{"formula": "ordered Cd₀.₅Zn₀.₅Se₀.₅Te₀.₅", "sg": "R3m, #160", "case": "(112̄0) surface, 19.7 Å slab", "xc": "DFT-LDA", "conduction band minimum below the vacuum level [eV]": 4.8}
{"formula": "InSb", "case": "film, in (110) orientation,, thickness t ≈ 9 Å", "xc": "HSE06 hybrid DFT", "conduction band minimum below the vacuum level [eV]": 3.6}
{"formula": "CuPt-ordered InAs₀.₅Sb₀.₅", "sg": "R3m, #160", "case": "(112̄0) surface, 8.9 Å slab", "xc": "DFT (PBEsol)", "conduction band minimum below the vacuum level [eV]": 4.0}
{"formula": "Te₁₁Se", "sg": "C2, #5", "case": "(001) surface, 5.9 Å slab", "xc": "DFT (PBEsol)", "conduction band minimum below the vacuum level [eV]": 4.9}
{"formula": "rock-salt PbSe", "sg": "Fm-3m", "case": "(001) surface, 9.4 Å film", "measured": "PbSe (Fm-3m): electron affinity 4.2 eV", "xc": "HSE06 hybrid DFT", "conduction band minimum below the vacuum level [eV]": 3.5}
{"formula": "cotunnite-type BaH₂", "case": "(010) surface, 8.2 Å slab", "xc": "r2SCAN meta-GGA", "conduction band minimum below the vacuum level [eV]": 0.8}
{"formula": "ordered In₀.₅Ga₀.₅P", "sg": "Pmn2₁, #31", "case": "(100) surface, 4.0 Å slab", "xc": "PBEsol+D3(BJ)", "conduction band minimum below the vacuum level [eV]": 3.8}
{"formula": "TiRuTe", "sg": "F4̄3m, #216", "case": "(110) surface, 10.7 Å slab", "xc": "r2SCAN meta-GGA", "conduction band minimum below the vacuum level [eV]": 3.7}
{"formula": "chalcopyrite-type CuPN₂", "case": "(110) surface, 7.7 Å slab", "xc": "PBE+D3(BJ)", "conduction band minimum below the vacuum level [eV]": 4.2}
{"formula": "beta-GaS", "sg": "P63/mmc", "case": "sheet, 2 layers", "xc": "HSE06 hybrid DFT", "conduction band minimum below the vacuum level [eV]": 3.6}
{"formula": "ordered Hg₀.₄Zn₀.₆S", "case": "film, in (112̄0) orientation,, thickness t ≈ 8 Å (ordered-cell indices)", "xc": "DFT-LDA", "conduction band minimum below the vacuum level [eV]": 4.5}
{"formula": "thortveitite-type In2Ge2O7", "sg": "C2/m", "case": "(110) surface, 15.9 Å film", "xc": "DFT (PBE)", "conduction band minimum below the vacuum level [eV]": 5.9}
{"formula": "ordered MgS₀.₈Te₀.₂", "sg": "I4̄m2, #119", "case": "(100) surface, 6.2 Å slab", "xc": "r2SCAN+rVV10", "conduction band minimum below the vacuum level [eV]": 2.9}
{"formula": "PbGeO₄", "sg": "Cmmm, #65", "case": "(010) surface, 13.7 Å slab", "xc": "revPBE+D3(BJ)", "conduction band minimum below the vacuum level [eV]": 7.2}
{"formula": "chalcopyrite MgSiN2", "sg": "I-42d", "case": "(110) surface, 9.8 Å film", "xc": "r2SCAN meta-GGA", "conduction band minimum below the vacuum level [eV]": 2.4}
{"formula": "rutile TiO₂", "case": "(100) surface, 11.5 Å slab", "measured": "TiO2 (rutile, P42/mnm): electron affinity 4 eV (single crystal, derived from Au barrier height, assuming effective mass 9 m0, Au Schottky barrier)", "xc": "rSCAN", "conduction band minimum below the vacuum level [eV]": 5.6}